Q: What does HSE06+SOC give for electron transport in Ba2SrHf2O7 (space group I4/mmm)?
A: The highest power factor over relaxation time (300 K) is 10 ×10¹⁰ W/(m K² s), the highest power factor over relaxation time (600 K) is 24 ×10¹⁰ W/(m K² s) and the highest power factor over relaxation time (900 K) is 38 ×10¹⁰ W/(m K² s).

Q: What does r2SCAN+SOC give for p-type transport in Cu2HgSiSe4 (space group I-42m) (remark: The undoped crystal's own electrons and holes change the coefficient by 10 μV/K or more up to 10¹⁸ per cm³ at 300 K, up to 10¹⁹ at 600 K and up to 10²⁰ at 900 K, and the second set's often at heavier doping and lower temperature too. Those values, of which some even have their sign reversed, hang on the gap, and on giving electrons and holes the same relaxation time. r2SCAN usually makes a gap too narrow. HSE06 gives these bands a gap of 0.88 eV)?
A: The highest power factor over relaxation time (300 K) is 16 ×10¹⁰ W/(m K² s), the highest power factor over relaxation time (600 K) is 51 ×10¹⁰ W/(m K² s) and the highest power factor over relaxation time (900 K) is 76 ×10¹⁰ W/(m K² s).

Task: estimate the r2SCAN+SOC result for electron transport in Tl2Te3 (space group C2/c) (remark: The undoped crystal's own electrons and holes change the coefficient by 10 μV/K or more up to 10¹⁸ per cm³ at 600 K and up to 10¹⁹ at 900 K, and the second set's often at heavier doping and lower temperature too. Those values hang on the gap, and on giving electrons and holes the same relaxation time. r2SCAN usually makes a gap too narrow. HSE06 gives these bands a gap of 0.68 eV).
Answer: highest power factor over relaxation time (with a coefficient of at least 100 microvolt per K, 300 K) 6.9 ×10¹⁰ W/(m K² s)

Task: estimate the HSE06+SOC result for electron transport in chalcopyrite CuAlSe2 (space group I-42d).
Answer: highest power factor over relaxation time (300 K) 1.6 ×10¹⁰ W/(m K² s), highest power factor over relaxation time (600 K) 5.2 ×10¹⁰ W/(m K² s) and highest power factor over relaxation time (900 K) 15 ×10¹⁰ W/(m K² s)